Compound & Space group & Case & Functional & Result \\
\hline
Ga2SeS & R3m & -0.5% [1-100] uniaxial strain & HSE06+D3(BJ) & volume 22.1 A^3/atom \\
double perovskite barium indium tantalate & - & - & DFT-PBEsol & heat of formation -2.77 eV per atom \\
AgInSn2 & P4/mmm & - & SCAN+rVV10 & density of states within about 0.2 eV of the Fermi energy 0.393 states/eV per atom; mean Fermi velocity ⟨vF⟩ 9.790 10⁵ m/s \\
CaCu3Ge & P4mm & - & PET-OMat-S (machine-learned potential) & lowest zone-center optical phonon frequency (negative if imaginary) 50.44 cm⁻¹ \\